GaP, O_P-v_Ga, charge 0, spin 1, about C3v symmetry, nucleus: Ga with 4 P at 2.36 to 2.39 Å, 2.36 Å from the atom with the most spin, mean of 6 alike by DD-PBE0 on HSE06 geometries -> Voronoi spin population of the atom 0.021 electrons
am-In2O3, O atom (bonded to 4 In; 3.97 Å from the defect) at interstitial H (charge -1; as a hydroxyl; nearest metals In at 2.4 Å, In at 2.6 Å, In at 2.6 Å, In at 2.9 Å and In at 2.9 Å) by r2SCAN meta-GGA (remark: such values missed their lab check; a learned potential made the glass; it may ionize in a larger cell; metals trap two of the electrons, and in HSE06 such forms are almost never as stable as charge +1; includes a lasting rearrangement of the glass; the sign means little, as η is near 1) -> ¹⁷O quadrupole coupling C_Q (eQV_zz/h) -1.57 MHz, η_Q 0.96